First-principles data

According to CCSD(T) embedded in RPA+, migration of the B_C–v_C pair in 4H-SiC (1- charge state) (remark: The region's orbitals weren't clearly set apart from the rest in both structures, so the two regions may not be alike; The program warned of embedding_orbital_count_uncertain; this method missed its lab check) has a migration barrier in the (0 0 1) plane of 4.15 eV.